DFT results

potassium tellurite (P-3) was studied in r2SCAN, where its elastic stiffness constant C11 equals 55.8 GPa, its elastic stiffness constant C12 equals 23.9 GPa, its elastic stiffness constant C13 equals 12.1 GPa, its elastic stiffness constant C33 equals 43.3 GPa, its elastic stiffness constant C44 equals 12.7 GPa and its elastic stiffness constant C14 equals -1.5 GPa.

BaCu(SeO₃)₂ (P2₁/c) was studied in r2SCAN, where its elastic stiffness constant C46 equals 4.3 GPa.